* InGaZnO₄ (IGZO) (P2/m, #10), H interstitial next to a vacant In site, cation-ordered model, 6-fold O-coordinated In site, mean neighbour distance 2.19 Å, spin moment 1 μB at charge -1 and 0 μB at charge -2: HSE06 + one-dimensional multiphonon theory (remark: such values missed their lab check badly, and real capture can be far faster) direct nonradiative multiphonon electron capture cross section at T = 300 K, initial charge state -1 2.4e-18 cm², direct nonradiative multiphonon electron capture cross section at T = 150 K, initial charge state -1 4.5e-19 cm², direct nonradiative multiphonon electron capture cross section at T = 450 K, initial charge state -1 5.4e-18 cm², Cn (300 K, direct multiphonon capture, defect charge q = -1 before capture) 5.7e-11 cm³/s, Ea of the electron capture cross section around 300 K, defect initially in charge state -1 0.06 eV
* 4H-silicon carbide (P6₃mc, #186), substitutional Y impurity at the Si site, Si(k) site, total magnetization 1 μ_B (q = 0) and 0 μ_B (q = -1): r²SCAN + one-dimensional multiphonon theory with HSE06 coupling (remark: from an extrapolated curve; other routes probably dominate; such values missed their lab check badly, and real capture can be far faster) direct multiphonon hole capture cross-section at 300 K, charge state -1 1.5e-14 cm²